At the HSE06 on r2SCAN geometries level, a Ga atom (neighbours O at 1.82, 1.86, 1.86 and 1.86 Å; nearest metal Zn at 2.97 Å; 4.38 Å from the defect) at an O vacancy (charge +1; the missing O was bonded to 2 In and 1 Zn; nearest metals Zn at 1.9 Å, In at 2.2 Å, In at 2.5 Å, Zn at 2.8 Å and Zn at 3.1 Å) in amorphous InGaZnO4 cooled from the melt at 270 K/ps (remark: a learned potential made the glass; this form is never the stable one in HSE06) shows a net s spin on the atom (in its PAW sphere) of 0.002 electrons, a net p spin on the atom (in its PAW sphere) of 0.002 electrons and a net d spin on the atom (in its PAW sphere) of 0.001 electrons.